Computed values

Within HSE06@PBE, an isolated sheet of InGaS₂ is found to have a calculated lowest direct bandgap of 2.700 eV.
MoWO₆ (P4mm) (-3.6% strain along the [110] axis, no transverse cell relaxation) was studied in GW (G0W0 from PBE) (remark: doubtful: the cells may differ in a second way, such as a distortion that only some of them made, so their differences needn't come from the stated change), where its calculated lowest direct bandgap equals 1.112 eV.
ScInN2 (R-3m) (+2.4% biaxial strain in the (0001) plane) was studied in GW (G0W0 from PBE), where its calculated lowest direct bandgap equals 2.827 eV.
Within HSE06@PBE, NaLi₂F₃ (I4/mmm) (uniaxial [001] strain of +2%) is found to have a calculated lowest direct bandgap of 9.428 eV.